Computed values

1. InGaZnO4 [P2/m], Hf on In's site next to Li on Zn's site, Ga and Zn ordered in rows, charge +1, spin 1/2, on the In site with 6 O at a mean 2.19 Å, about C1 symmetry, nucleus: Ga with 5 O at 1.86 to 2.11 Å, 1.97 Å from the atom with the most spin, the higher in isotropic coupling's size of 2 such: DD-PBE0 on HSE06 geometries (remark: the isotropic part lacks core polarization) isotropic ⁶⁹Ga hyperfine coupling a -65.5 MHz, axial ⁶⁹Ga hyperfine coupling b (A∥ = a + 2b) -1.03 MHz
2. GaAs (gallium(III) arsenide), substitutional Pd on the Ga site, charge 0, spin 3/2, about Td symmetry, nucleus: Ga with 4 As at 2.45 Å, 8.01 Å from the atom with the most spin, mean of 12 alike: hybrid DFT (HSE06) (remark: the ground state is unsure; the isotropic part lacks core polarization) isotropic ⁶⁹Ga hyperfine coupling a 4.57 MHz, axial ⁶⁹Ga hyperfine coupling b (A∥ = a + 2b) 0.65 MHz
3. GaN (gallium(III) nitride), pair made of substitutional In on the Ga site and substitutional Mn on the Ga site, charge -1, spin 5/2, about Cs symmetry, nucleus: Ga with 4 N at 1.90 to 1.97 Å, 3.17 Å from the atom with the most spin: PBEsol on HSE06 geometries (remark: the isotropic part lacks core polarization) isotropic ⁶⁹Ga hyperfine coupling a 10.8 MHz, axial ⁶⁹Ga hyperfine coupling b (A∥ = a + 2b) 0.67 MHz
4. beta-Ga2O3 [C2/m], Fe on Ga's site, charge -1, spin 2, on the Ga site with 6 O at a mean 2.00 Å, about Cs symmetry, nucleus: Ga with 4 O at 1.81 to 1.87 Å, 3.34 Å from the atom with the most spin, mean of 2 alike: hybrid DFT (HSE06) (remark: the isotropic part lacks core polarization) isotropic ⁶⁹Ga hyperfine coupling a 9.01 MHz, axial ⁶⁹Ga hyperfine coupling b (A∥ = a + 2b) 0.60 MHz
5. zinc-blende GaP [F-43m], Si on Ga's site next to Te on P's site, charge +1, spin 1/2, about C3v symmetry, nucleus: Ga with 4 P at 2.35 to 2.39 Å, 3.93 Å from the atom with the most spin, mean of 6 alike: PBEsol on HSE06 geometries (remark: this charge is never the stable one; the isotropic part lacks core polarization) isotropic ⁶⁹Ga hyperfine coupling a 50.9 MHz, axial ⁶⁹Ga hyperfine coupling b (A∥ = a + 2b) 3.90 MHz